Calculated properties

1. vanadium nickel germanide VNi6Ge [P4/mmm], elements: metals: DFT (r2SCAN) energy of the cheapest swap of two unlike atoms -0.56 eV